First-principles data

Task: estimate the ωB97M-V/SMD//B3LYP-D4 result for the aqueous cleavage of the Si-O bond of Si(OSiH3)3-OH (a cluster model of SiO2) by HCl (3 further explicit waters, etchant at 1 mol/L, its parts already together, direct path with no adduct) (remark: this method missed its lab check).
Answer: electronic energy of the entrance-channel complex relative to the separated-reactant asymptote -42.4 kJ/mol, electronic energy of the transition state relative to the separated reactants (Si-Cl forms, Si-O breaks and 2 H transfers) 22.4 kJ/mol and electronic energy of the product complex relative to the isolated reactants 0.4 kJ/mol

Task: estimate the ωB97M-V/SMD//B3LYP-D4 result for the aqueous oxidation of the Si-Ge bond of SiH2F-GeH3 (a cluster model of SiGe) by H2O2 (3 further explicit waters, etchant at 1 mol/L, multistep oxidation) (remark: this method missed its lab check).
Answer: electronic energy of the entrance-channel complex relative to the separated-reactant asymptote -30.2 kJ/mol, E$_{elec}$ rel. to isolated reactants (TS1, Si-O formation, 2 × H transfer) -1.2 kJ/mol, relative electronic energy of the adduct intermediate (separated reactants set to zero) -6.6 kJ/mol, electronic energy of the second transition state relative to the separated reactants (Ge-O forms, Si-Ge breaks, O-O breaks and 2 H transfers) 34.5 kJ/mol and electronic energy of the product complex relative to the isolated reactants -496.1 kJ/mol

Task: estimate the ωB97M-V/SMD//B3LYP-D4 result for HBr-mediated Zr–O bond scission in the ZrO$_2$ model cluster Zr(OH)$_3$-OZr(OH)$_3$ in water (3 extra explicit H2O, [preassociated etchant] = 1 M, via initial coordination of the entering group to the metal) (remark: this method missed its lab check; includes the metal's uptake of water; the metal may hold too few waters; forms with a further bridge, which can be much lower, were left out).
Answer: electronic energy of the entrance-channel complex relative to the separated-reactant asymptote -172.1 kJ/mol, ΔE$_{elec}$ of TS1 (Zr-Br formation) vs. separated reactants -145.7 kJ/mol, electronic energy of the intermediate (bond intact, new non-water ligand on the metal) relative to separated reactants -179.7 kJ/mol, electronic energy of TS2 (Zr-O bond cleavage) relative to the separated reactants -128.2 kJ/mol and electronic energy of the product complex relative to the isolated reactants -139.3 kJ/mol

Task: estimate the ωB97M-V/SMD//B3LYP-D4 result for the aqueous cleavage of the Si-O bond of Si(OH)2-O in the ring Si(OH)2O(SiH2O)4 (a cluster model of SiO2) by OH⁻ (with 3 extra explicit water molecules and 1 M etchant, via an associative route) (remark: this method missed its lab check).
Answer: electronic energy of the entrance-channel complex relative to the separated-reactant asymptote -98.3 kJ/mol, electronic energy of the first transition state (Si–O bond formation with hydrogen transfer) with respect to the isolated reactants -45.1 kJ/mol, relative electronic energy of the adduct intermediate (separated reactants set to zero) -97.8 kJ/mol, electronic energy of TS2 (Si-O bond cleavage) relative to the separated reactants -61.4 kJ/mol and electronic energy of the product complex relative to the isolated reactants -101.7 kJ/mol

Q: What does ωB97M-V/SMD//B3LYP-D4 give for the hydrolysis of the Ge-Ge bond in GeH(GeH$_3$)$_2$-GeH$_3$ (a cluster model of germanium) in aqueous solution (extra explicit H2O: 3, medium: pure water, mechanism: direct with no adduct) (remark: this method missed its lab check)?
A: The electronic energy of the entrance-channel complex relative to the separated-reactant asymptote is -25.6 kJ/mol, the electronic energy of the first intermediate relative to the separated reactants (with the bond broken and a new group on the center) is 124.8 kJ/mol, the electronic energy of the second transition state (hydrogen transfer) with respect to the isolated reactants is 127.1 kJ/mol, the relative electronic energy of the second intermediate (bond cleaved, new group at the center, separated reactants set to zero) is 121.0 kJ/mol, the ΔE(TS3, H transfer) relative to isolated reactants is 122.3 kJ/mol and the electronic energy of the product complex relative to the isolated reactants is 3.3 kJ/mol.

Task: estimate the ωB97M-V/SMD//B3LYP-D4 result for the aqueous oxidation of the Si-Si bond of SiH(OH)-SiH2 in the ring SiH(OH)(SiH2)3 (a cluster model of amorphous silicon) by HO2⁻ (3 further explicit waters, etchant at 1 mol/L, multistep oxidation) (remark: this method missed its lab check).
Answer: electronic energy of the entrance-channel complex relative to the separated-reactant asymptote -68.7 kJ/mol, ΔE$_{elec}$ of TS1 (Si-O formation) vs. separated reactants -54.6 kJ/mol, relative electronic energy of the adduct intermediate (separated reactants set to zero) -78.8 kJ/mol, electronic energy of the second transition state relative to the separated reactants (Si-O forms, Si-Si breaks, O-O breaks and H transfer) -68.8 kJ/mol and electronic energy of the product complex relative to the isolated reactants -638.7 kJ/mol

Q: What does ωB97M-V/SMD//B3LYP-D4 give for the aqueous cleavage of the Si-O bond of Si(OH)2-O in the ring Si(OH)2O(Si(OH)2O)2 (a cluster model of strained SiO2) by HF (with 3 extra explicit water molecules and 1 M etchant, via an associative route) (remark: this method missed its lab check)?
A: The electronic energy of the entrance-channel complex relative to the separated-reactant asymptote is -56.9 kJ/mol, the electronic energy of the first transition state (Si–F bond formation with hydrogen transfer) with respect to the isolated reactants is -32.9 kJ/mol, the relative electronic energy of the adduct intermediate (separated reactants set to zero) is -44.1 kJ/mol, the E$_{elec}$(TS2, Si–O breaking and H transfer) − E$_{elec}$(separated reactants) is -34.6 kJ/mol and the electronic energy of the product complex relative to the isolated reactants is -72.1 kJ/mol.

Task: estimate the ωB97M-V/SMD//B3LYP-D4 result for the aqueous-phase reaction of OH⁻ with SiH$_2$(SiH$_3$)-SiH$_3$ (Si cluster model) that breaks the Si-Si bond (with 3 extra explicit water molecules and 1 M etchant, via an associative route) (remark: this method missed its lab check).
Answer: electronic energy of the entrance-channel complex relative to the separated-reactant asymptote -20.9 kJ/mol, ΔE$_{elec}$ of TS1 (Si-O formation) vs. separated reactants -19.9 kJ/mol, electronic energy of INT1 (adduct) relative to the isolated reactants -30.9 kJ/mol, second-transition-state electronic energy ΔE measured from the isolated reactants (Si–Si bond scission) -8.8 kJ/mol, relative electronic energy of the second intermediate (bond cleaved, new group at the center, separated reactants set to zero) -23.2 kJ/mol and ΔE(TS3, H transfer) relative to isolated reactants -11.8 kJ/mol

Task: estimate the ωB97M-V/SMD//B3LYP-D4 result for HF-mediated In–P bond scission in the InP model cluster In(OH)$_2$(H$_2$O)-PH$_2$ in water (3 extra explicit H2O, [etchant] = 1 M, incoming ligand coordinates to the metal first) (remark: this method missed its lab check; includes the metal's uptake of water; the metal may hold too few waters).
Answer: electronic energy of the entrance-channel complex relative to the separated-reactant asymptote -100.5 kJ/mol, electronic energy of the first transition state relative to the separated reactants (H transfer) -0.3 kJ/mol, electronic energy of the first intermediate relative to the separated reactants (with the bond whole and no new group other than water on the metal) -51.7 kJ/mol, electronic energy, with respect to the isolated reactants, of the second intermediate with the bond unbroken and a new group other than H2O bound to the metal centre -61.5 kJ/mol, electronic energy of the indium–phosphorus bond cleavage transition state (TS3) referenced to the infinitely separated reactants -53.1 kJ/mol and electronic energy of the product complex relative to the isolated reactants -55.0 kJ/mol

Q: What does ωB97M-V/SMD//B3LYP-D4 give for the aqueous oxidation of the Si-Si bond of Si(OH)3-SiH2BH3⁻ (a cluster model of boron-doped silicon) by peracetic acid (3 further explicit waters, etchant at 1 mol/L, one-step oxidation) (remark: this method missed its lab check)?
A: The electronic energy of the entrance-channel complex relative to the separated-reactant asymptote is -51.7 kJ/mol, the electronic energy of the transition state relative to the separated reactants (2 Si-O bonds form, Si-Si breaks, O-O breaks and 2 H transfers) is 32.9 kJ/mol and the electronic energy of the product complex relative to the isolated reactants is -612.2 kJ/mol.

Task: estimate the ωB97M-V/SMD//B3LYP-D4 result for Si nitride Si-N bond cleavage by HF$_2$⁻ (Si(NH$_2$)$_3$-NHSiH$_3$ cluster, aqueous phase) (with 3 extra explicit water molecules and 1 M etchant, via an associative route) (remark: this method missed its lab check).
Answer: electronic energy of the entrance-channel complex relative to the separated-reactant asymptote -48.4 kJ/mol, ΔE$_{elec}$ of TS1 (Si-F formation) vs. separated reactants -49.6 kJ/mol, electronic energy of INT1 (adduct) relative to the isolated reactants -108.8 kJ/mol, electronic energy of the second transition state (hydrogen transfer) with respect to the isolated reactants -40.4 kJ/mol, electronic energy ΔE of intermediate 2 (adduct) referenced to the free reactants -40.6 kJ/mol and ΔE(TS3, H transfer) relative to isolated reactants -32.3 kJ/mol

Q: What does ωB97M-V/SMD//B3LYP-D4 give for the aqueous cleavage of the Si-N bond of Si(OSiH3)(NH2)2-NHSiH3 (a cluster model of silicon oxynitride) by HF2⁻ (3 further explicit waters, etchant at 1 mol/L, associative path) (remark: this method missed its lab check)?
A: The electronic energy of the entrance-channel complex relative to the separated-reactant asymptote is -42.9 kJ/mol, the ΔE$_{elec}$ of TS1 (Si-F formation) vs. separated reactants is -36.8 kJ/mol, the electronic energy of INT1 (adduct) relative to the isolated reactants is -114.7 kJ/mol, the electronic energy of the second transition state (hydrogen transfer) with respect to the isolated reactants is -28.2 kJ/mol, the electronic energy ΔE of intermediate 2 (adduct) referenced to the free reactants is -31.3 kJ/mol and the ΔE(TS3, H transfer) relative to isolated reactants is -26.6 kJ/mol.

Q: What does ωB97M-V/SMD//B3LYP-D4 give for the cleavage of the Si-N bond in Si(NHSiH$_3$)$_2$(OH)-NHSiH$_3$ (Si3N4 cluster model) by aqueous HF in the presence of HCl (explicit solvation by 3 extra waters, 1 molar etchant in preassociated form, associative channel) (remark: this method missed its lab check)?
A: The electronic energy of the entrance-channel complex relative to the separated-reactant asymptote is -70.1 kJ/mol, the E$_{elec}$ rel. to isolated reactants (TS1, Si-F formation, 2 × H transfer) is -56.1 kJ/mol, the electronic energy of INT1 (adduct) relative to the isolated reactants is -106.5 kJ/mol, the electronic energy of the second transition state (hydrogen transfer) with respect to the isolated reactants is -101.7 kJ/mol, the electronic energy ΔE of intermediate 2 (adduct) referenced to the free reactants is -123.5 kJ/mol and the electronic energy of the silicon–nitrogen bond cleavage transition state (TS3) referenced to the infinitely separated reactants is -104.1 kJ/mol.

Q: What does ωB97M-V/SMD//B3LYP-D4 give for the cleavage of the Si–O bond by aqueous OH⁻ in the SiF$_3$-OSiF$_3$ cluster model of SiO$_2$ (with 3 extra explicit water molecules and 1 M etchant, via an associative route) (remark: this method missed its lab check)?
A: The electronic energy of the entrance-channel complex relative to the separated-reactant asymptote is -12.3 kJ/mol, the relative electronic energy of the adduct intermediate (separated reactants set to zero) is -182.6 kJ/mol, the electronic energy of TS2 (Si-O bond cleavage) relative to the separated reactants is -131.9 kJ/mol and the electronic energy of the product complex relative to the isolated reactants is -176.1 kJ/mol.

Q: What does ωB97M-V/SMD//B3LYP-D4 give for B–O bond scission by NH$_3$(aq) in the B(OH)$_2$-OSi(OH)$_3$ cluster model of borosilicate glass (with 3 extra explicit water molecules and 1 M etchant, via an associative route) (remark: this method missed its lab check)?
A: The electronic energy of the entrance-channel complex relative to the separated-reactant asymptote is -53.7 kJ/mol, the ΔE$_{elec}$ of TS1 (B-N formation) vs. separated reactants is -28.4 kJ/mol, the electronic energy of INT1 (adduct) relative to the isolated reactants is -76.9 kJ/mol, the electronic energy change from the isolated reactants to transition state 2 (3 transfers of hydrogen) is 12.2 kJ/mol, the electronic energy ΔE of intermediate 2 (adduct) referenced to the free reactants is -2.9 kJ/mol and the electronic energy of the boron–oxygen bond cleavage transition state (TS3) referenced to the infinitely separated reactants is 20.3 kJ/mol.

Task: estimate the ωB97M-V/SMD//B3LYP-D4 result for the aqueous cleavage of the Si-N bond of Si(NH2)3-N(SiH3)2 (a cluster model of silicon nitride) by water (helped by H3PO4) (3 further explicit waters, etchant at 1 mol/L, associative path) (remark: this method missed its lab check).
Answer: electronic energy of the entrance-channel complex relative to the separated-reactant asymptote -74.9 kJ/mol, ΔE$_{elec}$ of TS1 (Si-O formation) vs. separated reactants -63.8 kJ/mol, electronic energy of INT1 (adduct) relative to the isolated reactants -86.1 kJ/mol, electronic energy change from the isolated reactants to transition state 2 (2 transfers of hydrogen) -69.6 kJ/mol, electronic energy ΔE of intermediate 2 (adduct) referenced to the free reactants -146.6 kJ/mol and ΔE(TS3, H transfer) relative to isolated reactants -120.0 kJ/mol

Q: What does ωB97M-V/SMD//B3LYP-D4 give for the oxidation of the Si–Si bond in the silicon cluster model SiH$_2$(OH)–Si(OH)$_3$ by aqueous peracetic acid (microsolvated by 3 additional H2O, c(etchant) = 1 mol/L, oxidation in multiple steps) (remark: this method missed its lab check)?
A: The electronic energy of the entrance-channel complex relative to the separated-reactant asymptote is -55.3 kJ/mol, the ΔE$_{elec}$ of TS1 (Si-O formation) vs. separated reactants is 0.4 kJ/mol, the electronic energy of the intermediate relative to the separated reactants (with the bond whole) is -15.7 kJ/mol, the electronic energy of the second transition state relative to the separated reactants (Si-O forms, Si-Si breaks and O-O breaks) is -11.2 kJ/mol and the electronic energy of the product complex relative to the isolated reactants is -653.4 kJ/mol.

Task: estimate the ωB97M-V/SMD//B3LYP-D4 result for the aqueous oxidation of the Si-Si bond of Si(OH)-Si across the dimer of a nine-atom cage cut from Si(100) and capped with H (a cluster model of silicon) by HO2⁻ (microsolvated by 3 additional H2O, c(etchant) = 1 mol/L, oxidation in multiple steps) (remark: this method missed its lab check).
Answer: electronic energy of the entrance-channel complex relative to the separated-reactant asymptote -77.6 kJ/mol, ΔE$_{elec}$ of TS1 (Si-O formation) vs. separated reactants -53.3 kJ/mol, relative electronic energy of the adduct intermediate (separated reactants set to zero) -73.0 kJ/mol, electronic energy of the second transition state relative to the separated reactants (Si-O forms, Si-Si breaks, O-O breaks and H transfer) -52.6 kJ/mol and electronic energy of the product complex relative to the isolated reactants -579.1 kJ/mol

Task: estimate the ωB97M-V/SMD//B3LYP-D4 result for H$_3$PO$_4$-assisted hydrolysis of the Si–O bond in Si(CH$_3$)$_2$(OH)-OSi(OH)$_3$ (a low-k organosilicate cluster model) in aqueous solution (with 3 extra explicit water molecules and 1 M etchant, via an associative route) (remark: this method missed its lab check).
Answer: electronic energy of the entrance-channel complex relative to the separated-reactant asymptote -62.6 kJ/mol, electronic energy of the first transition state (Si–O bond formation with hydrogen transfer) with respect to the isolated reactants 26.6 kJ/mol, relative electronic energy of the adduct intermediate (separated reactants set to zero) 22.5 kJ/mol, E$_{elec}$(TS2, Si–O breaking and H transfer) − E$_{elec}$(separated reactants) 28.9 kJ/mol and electronic energy of the product complex relative to the isolated reactants -52.7 kJ/mol

Task: estimate the ωB97M-V/SMD//B3LYP-D4 result for Si-Cl cleavage by OH⁻(aq) in SiH$_3$-Cl (direct mechanism with no adduct intermediate, 3 additional explicit waters, etchant concentration 1 mol/L) (remark: this method missed its lab check).
Answer: electronic energy of the entrance-channel complex relative to the separated-reactant asymptote -14.1 kJ/mol and electronic energy of the product complex relative to the isolated reactants -155.0 kJ/mol

Task: estimate the ωB97M-V/SMD//B3LYP-D4 result for the aqueous cleavage of the Si-O bond of SiF3-OAs(OH)2 (a cluster model of arsenic-doped oxide) by water (helped by H3PO4) (with 3 extra explicit water molecules and 1 M etchant, via an associative route) (remark: this method missed its lab check).
Answer: electronic energy of the entrance-channel complex relative to the separated-reactant asymptote -37.6 kJ/mol, ΔE$_{elec}$ of TS1 (Si-O formation) vs. separated reactants -37.2 kJ/mol, electronic energy of INT1 (adduct) relative to the isolated reactants -54.3 kJ/mol, electronic energy of the second transition state (hydrogen transfer) with respect to the isolated reactants -23.4 kJ/mol, electronic energy ΔE of intermediate 2 (adduct) referenced to the free reactants -55.9 kJ/mol and ΔE(TS3, H transfer) relative to isolated reactants -30.5 kJ/mol

Task: estimate the ωB97M-V/SMD//B3LYP-D4 result for the aqueous cleavage of the Si-O bond of Si(OSiH3)2(CH3)-OSiH3 (a cluster model of a low-k organosilicate) by F⁻ with NH4⁺ (3 further explicit waters, etchant at 1 mol/L, its parts already together, associative path) (remark: this method missed its lab check).
Answer: electronic energy of the entrance-channel complex relative to the separated-reactant asymptote -31.9 kJ/mol, ΔE$_{elec}$ of TS1 (Si-F formation) vs. separated reactants -24.3 kJ/mol, relative electronic energy of the adduct intermediate (separated reactants set to zero) -33.0 kJ/mol, electronic energy of TS2 (Si-O bond cleavage) relative to the separated reactants 3.9 kJ/mol and electronic energy of the product complex relative to the isolated reactants -8.9 kJ/mol

Task: estimate the ωB97M-V/SMD//B3LYP-D4 result for Si nitride Si-N bond cleavage by H$_2$F$_3$⁻ (SiF$_3$-N(SiH$_3$)$_2$ cluster, aqueous phase) (with 3 extra explicit water molecules and 1 M etchant, via an associative route) (remark: this method missed its lab check).
Answer: electronic energy of the entrance-channel complex relative to the separated-reactant asymptote -40.7 kJ/mol, ΔE$_{elec}$ of TS1 (Si-F formation) vs. separated reactants -42.6 kJ/mol, electronic energy of INT1 (adduct) relative to the isolated reactants -91.8 kJ/mol, electronic energy of the second transition state relative to the separated reactants (Si-F forms and H transfer) -68.3 kJ/mol, electronic energy ΔE of intermediate 2 (adduct) referenced to the free reactants -94.8 kJ/mol and relative electronic energy of TS3 (transfer of 3 H, separated reactants = 0) -77.8 kJ/mol

Q: What does ωB97M-V/SMD//B3LYP-D4 give for the aqueous reaction Si(OH)$_3$-N(SiH$_3$)$_2$ + H$_3$PO$_4$ + H$_3$O⁺ (Si–N cleavage, silicon nitride cluster model) (explicit solvation by 3 extra waters, 1 molar etchant in preassociated form, associative channel) (remark: this method missed its lab check)?
A: The electronic energy of the entrance-channel complex relative to the separated-reactant asymptote is -49.4 kJ/mol, the ΔE$_{elec}$ of TS1 (Si-O formation) vs. separated reactants is -18.6 kJ/mol, the relative electronic energy of the adduct intermediate (separated reactants set to zero) is -45.7 kJ/mol, the electronic energy of TS2 (Si-N bond cleavage) relative to the separated reactants is -43.3 kJ/mol and the electronic energy of the product complex relative to the isolated reactants is -85.1 kJ/mol.